Simulation summary

Al2AsGaP2 (P3m1, trigonal) / HSE06@PBE / calculated smallest direct gap 2.534 eV
cuprite Cu2O / HSE06 / calculated band gap 1.98 eV; vs expt.: band gap 2.0 eV (cuprite)
CdO3Ti (Imma, orthorhombic), neutral V_Cd, 40-atom supercell / PBEsol / mean outward shift of the defect site's first shell of neighbours 0.119 Å / largest shift of a host atom 0.127 Å
Hf2N6Nb3W (P3m1, trigonal), Ta_Nb (site 1 of 3), 8.33% Ta doping / r2SCAN / density of states within about 0.4 eV of the Fermi level 0.295 states/eV per atom
Pb3S2Se (11-20) surface (P-3m1, trigonal), film 4.2 angstroms in thickness / PBEsol / calculated band gap 1.64 eV
Ge2Sb2Se5 (P-3m1, trigonal) / LDA / formation energy -0.23 eV per atom
FePd (10-10) surface (R-3m, rhombohedral), film 4.7 angstroms in thickness / PBE / calculated band gap 0.00 eV
MoSSe (P-3m1, trigonal) / PBE+D3(BJ) / lattice constant a 3.210 Å / lattice constant c 24.80 Å